r²SCAN+rVV10 run on NH2/NH-terminated amorphous Si3N4 (4.3 NH2/nm², 4.3 NH/nm²), reaction Mo(CO)6 → MoC6O6(NH2)* (in which the surface's Si-N bond parts, with what it took from the surface in brackets) at a full inhibitor layer of methanesulfonic acid (bound by MeSO3H + NH2* → CH3SO3* + NH3; 3.4 per nm²), 1.16 nm² cell (remark: an unconfirmed saddle; one patch of a glass that a learned potential made; the slab has a lower form) finished: Bader charge of the reacting Si atom at the transition state = 3.18 e, Bader charge of the reacting N atom at the transition state = -1.73 e, Bader charge of the reacting C atom at the transition state = 0.95 e, Bader charge of the reacting O atom at the transition state = -1.28 e
r²SCAN+rVV10 run on α-cristobalite SiO2(101) with 4.9 single silanols per nm², reaction O-SiMe3* + H → O-SiMe2* + CH4 (ligand's removal by a hydrogen atom; following O-H* + SiMe3(NMe2) → O-SiMe3* + HNMe2; the grafted Si is bonded to one O of the surface), 1.63 nm² cell finished: Bader charge of the reacting Si atom at the transition state = 2.66 e, Bader charge of the reacting C atom at the transition state = -0.36 e, Bader charge of the reacting H atom at the transition state = -0.13 e